Calculated properties

glassy Al₂O₃, reaction Al-O + H2 → Al-H + H-O of one molecule with one Al-O bond, product structure, from one representative bond of length 1.83 Å between the attacked Al (bound to 5 O) and the departing O (bound to 3 Al, at 98° and 107° to the bond) / r2SCAN+rVV10 (remark: a learned potential made the glass; other bonds change too) / distance from the attacked Al to the leaving O: 3.33 Å / distance from the attacked Al to the molecule's attacking H: 1.63 Å / distance from the molecule's attacking H to the transferred H: 3.05 Å / distance from the leaving O to the transferred H: 0.97 Å